Simulation summary

optB88-vdW on rev-vdW-DF2 geometries predicts that an ordered monolayer of the alkyne C10H18 (R-C≡CH → RCC* + ½ H2, R = octyl) on clean copper (100) surface (molecular coverage 3.94 nm⁻², 1 per periodic cell) (remark: this kind of calculation missed its lab check; such changes were mostly too negative; noisy by about 0.05 eV) has a change in work function on coating of -1.52 eV.
rev-vdW-DF2 predicts that an ordered monolayer of the sulfonic acid C12H26O3S (R-SO3H → RSO3* + ½ H2, R = dodecyl) on clean tungsten (110) surface (molecular coverage 4.04 nm⁻², 2 per periodic cell) (remark: this kind of calculation missed its lab check; such changes were mostly too negative) has a change in work function on coating of -3.27 eV.
BEEF-vdW on rev-vdW-DF2 geometries gives an ordered monolayer of the thiol C11H24S (R-SH → RS* + ½ H2, R = undecyl) on clean ruthenium (0001) surface (molecular coverage 4.54 nm⁻², 2 per periodic cell) (remark: this kind of calculation missed its lab check; such changes were mostly too negative) a change in work function on coating of -2.12 eV.
r2SCAN+rVV10 on rev-vdW-DF2 geometries predicts that an ordered monolayer of the phosphonic acid C12H27O3P (R-PO(OH)2 → RPO3H* + H*, R = dodecyl, H* on a surface anion) on clean α-Al2O3(0001) surface (molecular coverage 5.11 nm⁻², 1 per periodic cell) (remark: this kind of calculation missed its lab check; such changes were mostly too negative; protons moved, so the layer isn't quite the equation's product; includes a rearrangement of the surface) has a change in work function on coating (the step in the vacuum level, with no band bending) of -0.06 eV.
rev-vdW-DF2 gives an ordered monolayer of the thiol C11H24S (R-SH → RS* + H*, R = undecyl, H* on a surface anion) on pristine m-HfO2(001) (molecular coverage 2.53 nm⁻², 2 per periodic cell) (remark: this kind of calculation missed its lab check; such changes were mostly too negative; includes a rearrangement of the surface) a change in work function on coating (the step in the vacuum level, with no band bending) of -0.53 eV.
optB88-vdW on rev-vdW-DF2 geometries predicts that an ordered monolayer of the silanetriol C11H24O3Si (O-H* + R-Si(OH)3 → O-Si(OH)2R* + H2O, R = undec-10-enyl) on SiO2(0001) (α-quartz, 9.7 geminal SiOH/nm²) (molecular coverage 3.25 nm⁻², 2 per periodic cell) (remark: this kind of calculation missed its lab check; such changes were mostly too negative; the silanes aren't cross-linked; includes a rearrangement of the surface) has a change in work function on coating (the step in the vacuum level, with no band bending) of -0.56 eV.
optB88-vdW on rev-vdW-DF2 geometries predicts that an ordered monolayer of the phosphonic acid C12H27O3P (R-PO(OH)2 → RPO3H* + ½ H2, R = dodecyl) on clean tantalum (110) surface (molecular coverage 3.72 nm⁻², 2 per periodic cell) (remark: this kind of calculation missed its lab check; such changes were mostly too negative; noisy by about 0.05 eV) has a change in work function on coating of -2.69 eV.
BEEF-vdW on rev-vdW-DF2 geometries predicts that an ordered monolayer of the phosphonic acid C4H11O3P (R-PO(OH)2 → RPO3H* + ½ H2, R = butyl) on adsorbate-free TiN(100) (molecular coverage 3.74 nm⁻², 1 per periodic cell) (remark: this kind of calculation missed its lab check; such changes were mostly too negative) has a change in work function on coating of 0.53 eV.
rev-vdW-DF2 gives an ordered monolayer of the alcohol C4H10O (R-OH → RO* + ½ H2, R = butyl) on bare Co(0001) (3.81 molecules per nm², 1 per cell) (remark: this kind of calculation missed its lab check; such changes were mostly too negative) a change in work function on coating of -1.86 eV.
rev-vdW-DF2 gives an ordered monolayer of the phosphonic acid C10H6F17O3P (R-PO(OH)2 → RPO3H* + H*, R = 1H,1H,2H,2H-perfluorodecyl, H* on a surface anion) on adsorbate-free Cu2O(111) (molecular coverage 1.61 nm⁻², 1 per periodic cell) (remark: this kind of calculation missed its lab check; such changes were mostly too negative; a non-stoichiometric surface may be more stable; protons moved, so the layer isn't quite the equation's product; includes a rearrangement of the surface) a change in work function on coating (the step in the vacuum level, with no band bending) of -1.17 eV.
optB88-vdW on rev-vdW-DF2 geometries predicts that an ordered monolayer of the alkyne C6H10 (Si-H* + R-C≡CH → Si-CH=CHR*, R = butyl) on H/Si(100)-(2×1) (1 H on each dimer atom) (molecular coverage 3.38 nm⁻², 2 per periodic cell) (remark: this kind of calculation missed its lab check; such changes were mostly too negative) has a change in work function on coating (the step in the vacuum level, with no band bending) of -0.88 eV.